bare (100) face of TiN, surface Ti atom (bonded to 5 N, and to O of the adsorbate; 0.1 Å below the adsorbate-free surface's top heavy atom) beside intact adsorbed SiMe3(OMe), θ = 0.86 nm⁻² by RPBE ΔSCF on r²SCAN+rVV10 geometries (remark: its lab check passed, but had no case like this; its calibration, in a metal, may not carry over) → BE(Ti 2p3/2) relative to the Fermi edge with single-line experimental calibration 454.90 eV
gas-phase dissociation In(MeCp) → In + MeCp by B2GP-PLYP-D3(BJ)//ωB97X-D3(BJ) (remark: not checked against measurements) → dissociation energy at 0 K 3.23 eV
gaseous Nb(NtBu)Br, name: bromo(tert-butylimido)niobium by ωB97X-D3(BJ) → ZPE correction 3.476 eV
the reaction Ru(C2H5)Cp(CO)2(g) + 16 O3(g) → Ru(s) + 9 CO2(g) + 5 H2(g) + 16 O2(g) by rev-vdW-DF2 (remark: this method missed its lab check, putting depositions too far uphill) → reaction energy from total electronic energies -53.15 eV, reaction free energy at 200 °C with each gas at 1 bar -61.96 eV, reaction free energy at 300 °C with each gas at 1 bar -63.68 eV, reaction free energy at 400 °C with each gas at 1 bar -65.37 eV